DFT results

| formula | space group | system | theory | remark | result |
|---|---|---|---|---|---|
| IrCo₆(100) surface | C2/m | film thickness 8.2 Å | PBEsol | - | E_surf 2.55 J m⁻² |
| La2Sb2TeS | P4/nmm | Br substituting for S, 1 in 4 | PBE+D3 | doubtful: it includes the strain energy of another functional's geometry | energy of substitution 0.33 eV |